Within rev-vdW-DF2, Y2Se3 (space group Pnma) (-1% biaxial strain in the (001) plane) is found to have an electron effective mass m* of 0.41 m_0.

InGa3Al2N6 (space group P3m1) (-1.5% biaxial strain in the (0001) plane) was studied in DFT (PBEsol), where its electron effective mass m* equals 0.21 m_0.

Within MS2, a nanosheet of ZrSSe (remark: doubtful: the k-points may have missed a band edge, or a crossing of bands) is found to have an electron effective mass m* of 0.84 m_0.

Within DFT (PBE), ordered Sn0.5Si0.5O2 (space group I-4) is found to have an electron effective mass m* of 0.60 m_0.

Ge3Hf3N8 (space group P-6) was studied in DFT (PBEsol), where its electron effective mass m* equals 0.32 m_0.

chalcopyrite MgSiP2 (+0.8% uniaxial strain along [001]) was studied in DFT (PBEsol), where its electron effective mass m* equals 0.35 m_0.

Within DFT-LDA, CdHgZr2S6 (space group R32) (-1.6% biaxial strain in the (0001) plane) is found to have an electron effective mass m* of 0.38 m_0.

MgHgSeTe (space group Pmm2) was studied in DFT (PBE), where its electron effective mass m* equals 0.06 m_0.

Li2CuF4 (space group P2_1/c) was studied in PBE+D3(BJ) (remark: doubtful), where its electron effective mass m* equals 5.14 m_0.

Within DFT-LDA, Y4GaN5 (space group R-3m) is found to have an electron effective mass m* of 0.25 m_0.

delafossite AgTaN2 was studied in DFT (PBE), where its electron effective mass m* equals 0.35 m_0.

A nanosheet of W3S5Se (+1.5% uniaxial strain along a shortest lattice vector) was studied in DFT (PBEsol), where its electron effective mass m* equals 0.31 m_0.

Within DFT-LDA, Tl2SiF6 (space group Fm-3m) is found to have an electron effective mass m* of 0.48 m_0.

KCuTiN2 (space group P-4m2) was studied in TPSS (remark: doubtful), where its electron effective mass m* equals 0.89 m_0.

Na2HgO2 (space group I4/mmm) was studied in WC, where its electron effective mass m* equals 0.55 m_0.

Within TPSS, CuMnO2 (space group P-1) (+2.4% biaxial strain in the (100) plane) is found to have an electron effective mass m* of 0.92 m_0.

Within DFT (PBE), Ge2SiN4 (space group P2_1/m) (+1% uniaxial strain along [001]) is found to have an electron effective mass m* of 0.32 m_0.

A nanosheet of GaTe (+2.4% biaxial strain in its plane) was studied in DFT (PBE), where its electron effective mass m* equals 0.12 m_0.

Cs2PbSnBr6 (space group Fm-3m) (-0.8% uniaxial strain along [001]) was studied in DFT-LDA (remark: doubtful: the result may have an error that comes from the set-up or the analysis), where its electron effective mass m* equals 0.10 m_0.

La2ZnZrO6 (space group R-3) was studied in DFT-LDA, where its electron effective mass m* equals 1.96 m_0.

Within DFT (PBEsol), a nanosheet of WMoS3Se (-0.8% uniaxial strain in its plane, at right angles to a shortest lattice vector) (remark: doubtful) is found to have an electron effective mass m* of 0.73 m_0.

PbSi2C3 (space group Imm2) (+0.8% uniaxial strain along [010]) was studied in PBEsol+D3(BJ), where its electron effective mass m* equals 0.28 m_0.

Within DFT-LDA, GeSi2N4 (space group Cc) (+0.5% uniaxial strain along [010]) is found to have an electron effective mass m* of 0.59 m_0.

TaNbV2O10 (space group Pm) was studied in DFT-LDA, where its electron effective mass m* equals 0.96 m_0.

Within PBE+D3(BJ), BiScSe2Te (space group R3m) is found to have an electron effective mass m* of 1.08 m_0.

HgSO4 (space group F-43m) was studied in DFT (PBEsol), where its electron effective mass m* equals 0.44 m_0.

Within GLLB-SC, a nanosheet of ordered MoSe0.5S1.5 (-0.8% biaxial strain in its plane) is found to have an electron effective mass m* of 0.50 m_0.

Within LAK, Ca4PdO6 (space group R-3c) (-1.2% biaxial strain in the (0001) plane) is found to have an electron effective mass m* of 1.75 m_0.

Within DFT (PBE), ordered Ge0.125Si0.875C (space group P3m1) is found to have an electron effective mass m* of 0.36 m_0.

Within r2SCAN meta-GGA, ScTaO4 (space group Cmc2_1) (remark: doubtful) is found to have an electron effective mass m* of 2.11 m_0.

Pb2SnHf3O9 (space group P4/mmm) was studied in PW91 (remark: doubtful), where its electron effective mass m* equals 0.27 m_0.

Within DFT (PBEsol), ScNbO4 (space group P-4m2) (at 8 GPa) (remark: doubtful) is found to have an electron effective mass m* of 0.60 m_0.